DFT results

compound, symmetry, theory, softest optical mode frequency at q = 0 (negative if unstable) [1/cm]
Al3P2As, I-4m2, GFN1-xTB (tight binding), 81.99